## SnCdCs2Cl6 (Fm-3m, #225)
r²SCAN+rVV10 results
NN Cd–Cl separation: 2.61 angstrom
NN Sn–Cl separation: 2.76 angstrom
NN Cs–Cl separation: 3.80 angstrom

## IrFe4 (I4/m, #87)
DFT-r2SCAN results
shear modulus G: 87.7 GPa
Young modulus: 230 GPa
ν: 0.31
mass density: 11.1 g/cm^3
inverse volume compressibility: 206 GPa
A^U: 0.60

## CuNaBr4 (P21/c, #14)
r²SCAN+rVV10 shifted to the HSE06 gap results
static index of refraction (electronic only): 2.70
electronic contribution to the dielectric constant: 7.30
index of refraction n for 589 nm light: 2.40
long-wavelength birefringence: 0.743
Δn(589 nm): 0.859
direct optical absorption onset E_onset at 1 μm⁻¹: 1.16 eV

## Ni10MgP3 (Fm-3m, #225)
DFT-r2SCAN results
Re εr at 633 nm wavelength: -6.2
optical dielectric constant (imaginary part, 633 nm): 18

## SnRh5As (P4/mmm, #123)
DFT-r2SCAN results
mean net atomic charge of Rh from Bader analysis: -0.21 e
mean net atomic charge of Sn from Bader analysis: 0.92 e
mean net atomic charge of As from Bader analysis: 0.13 e

## SmNaSe2 (R-3m, #166)
DFT-HSE06 results
remark: 4f levels left out
computed energy gap: 2.54 eV

## CaAgSeBr (R-3m)
r²SCAN+rVV10 results
computed energy gap: 2.07 eV

## In2TlRbBr8 (I-4, #82)
r²SCAN + spin-orbit coupling results
valence-band spin splitting Δv: 54 meV
conduction-band spin splitting: 110 meV

## NbKS3 (P21/m, #11)
DFT-HSE06 results
computed energy gap: 1.19 eV

## WCo2Pt (I-4m2)
DFT-r2SCAN results
NN Co–Pt separation: 2.62 angstrom
NN W–Co separation: 2.62 angstrom

## LiGeVTe3 (P21/m)
r²SCAN+rVV10 results
magnitude of e²qQ/h at the Ge site: 28.7 MHz
highest NQR transition frequency for Ge: 4.75 MHz
electric field gradient Vzz at V: 2.50 ×10²¹ V/m²
V quadrupolar asymmetry parameter ηQ: 0.55
magnitude of e²qQ/h at the V site: 3.14 MHz
highest NQR transition frequency for V: 0.651 MHz

## RbLi3Hg4Br12 (R32)
r²SCAN+rVV10 results
atomic volume: 32.0 Å^3/atom

## CdMgP2O7 (C2, #5)
r²SCAN shifted to the HSE06 gap results
static index of refraction (electronic only): 1.66
electronic contribution to the dielectric constant: 2.77
index of refraction n for 589 nm light: 1.68
long-wavelength birefringence: 0.025
Δn(589 nm): 0.026
Abbe number Vd: 74

## La7Sr (Fm-3m, #225)
DFT-r2SCAN results
La 5d orbital occupancy per atom: 2.4
EF-referenced center of mass of the occupied La 5d partial DOS: -0.81 eV
La 4f orbital occupancy per atom: 0.1
EF-referenced center of mass of the occupied La 4f partial DOS: -0.53 eV

## NiZnMgF6 (P-31c, #163)
r²SCAN+U results
valence-band separation Ev1 − Ev2 within the VBM spin channel: 0.00 eV

## C9H7NS2 (P21/c, #14)
DFT-HSE06 results
computed minimum vertical gap between the valence and conduction bands: 3.64 eV
computed energy gap including spin-orbit interaction: 3.64 eV

## In3Te (P4/mmm, #123)
r²SCAN+rVV10 results
remark: metallic, and in good metals electrons carry most of the heat
Pugh's ratio B/G: 2.68
longitudinal speed of sound: 2.72 km/s
shear-wave speed cs: 1.36 km/s
Debye sound velocity vD: 1.52 km/s
Debye temperature: 149 K
lower limit of lattice thermal conductivity: 0.33 W/(m·K)

## InPd2Sr2 (Immm, #71)
DFT-r2SCAN results
electric field gradient Vzz at Sr: -4.65 ×10²¹ V/m²
Sr quadrupolar asymmetry parameter ηQ: 0.72
magnitude of e²qQ/h at the Sr site: 34.3 MHz
highest NQR transition frequency for Sr: 5.47 MHz
electric field gradient Vzz at Pd: 8.64 ×10²¹ V/m²
Pd quadrupolar asymmetry parameter ηQ: 0.84

## La8PSe4S3 (R-3m, #166)
r²SCAN+rVV10 results
ħω_p: 3.49 eV
rms Fermi velocity ⟨v_F²⟩^(1/2): 5.16 ×10⁵ m/s
ρ0λ product: 21.9 ×10⁻¹⁶ Ω m²
min. plasma freq.: 2.87 eV
maximum Drude plasma frequency: 3.77 eV
ρλ along the most favorable axis: 19.3 ×10⁻¹⁶ Ω m²

## RhNb8Ta2 (C2/m, #12)
DFT-r2SCAN results
absorptive part of the interband relative permittivity at 0.5 eV: 138
absorptive part of the interband relative permittivity at 0.75 eV: 69
absorptive part of the interband relative permittivity at 1 eV: 54
absorptive part of the interband relative permittivity at 1.25 eV: 41
absorptive part of the interband relative permittivity at 1.5 eV: 35
absorptive part of the interband relative permittivity at 2 eV: 23

## CoTlCs2F6 (Immm, #71)
r²SCAN+U results
largest on-site spin moment (sphere-integrated): 3.13 μB

## La2CoSi (P21/m)
DFT-r2SCAN results
Fermi-level density of states: 0.81 per eV per atom

## Ga3Ni12W (P4/mmm, #123)
DFT-r2SCAN results
net magnetic moment μ: 0.07 μB per atom

## VPaLiO5 (C2/c, #15)
DFT-r2SCAN results
heat of formation: -3.04 eV per atom